Computed values

compound; space group; case; theory; result
TiSnSSe3; -; 2D sheet, +1% uniaxial strain along a shortest lattice vector; DFT (LDA); "E_strain 0.717 meV per atom; uniaxial stress (tension positive) 0.606 N/m"
ZrTiSeS3O2; -; sheet, +4% biaxial strain in its plane; RPBE; computed direct band gap 1.165 eV
GeSi2O6; C2, no. 5; -3% uniaxial strain along [100]; PET-MAD-S 1.6 (machine-learned potential); average volume per atom 12.8 A^3/atom
Tl5AgSe3; P-62m, no. 189; -; PET-OMat-S (machine-learned potential); average volume per atom 32.7 A^3/atom